DFT-HSE06 run on InGa₂AlP₄ [P1, no. 1], neutral missing Ga atom (site 2 of 2), 48-atom host supercell, chemical potentials taken from the elemental phases (remark: doubtful: it includes the strain energy of another functional's geometry) finished: formation energy = 5.72 eV
WC run on Y₂RhAl₄Ge₂ [I4/mmm, no. 139], (100) surface plane, 4.2 Å thick layer finished: calculated band gap = 0.00 eV